First-principles data

| compound | functional | remark | Br-Si distance in the transition state (breaking bond) [Å] | magnitude of the transition state's imaginary frequency (rigid slab) [cm-1] | net Bader charge on the adsorbate in the transition state [e] | zero-point correction to the forward barrier [eV] |
|---|---|---|---|---|---|---|
| breakup of surface-bound SiBrI2 into surface-bound SiI2 and Br fragments on (021)-oriented, Si-terminated C49 TiSi2 (crystal axes chosen so that a < c < b) | rev-vdW-DF2 | the barrier may be far too high, as the path may not begin at the reactant's lowest pose; an earlier saddle may be higher | 2.90 | 10 | -0.63 | -0.01 |